the encounter complex in the gas-phase protolytic reaction of Ru(OH)Cl$_3$ with H$_2$O yielding Ru(OH)$_2$Cl$_2$ and HCl (spin multiplicity 1) was studied in ωB97X-D3(BJ), where its distance between the Ru and Cl atoms whose bond is broken in the reaction equals 2.19 Å, its Mayer bond order (MBO) of the Ru–Cl bond cleaved during the reaction equals 1.00, its distance between the H and O atoms whose bond is broken in the reaction equals 0.97 Å, its Mayer bond order (MBO) of the H–O bond cleaved during the reaction equals 0.95, its Ru–O distance (bond formed in the reaction) equals 2.19 Å and its MBO of the Ru–O bond that forms in the reaction equals 0.36.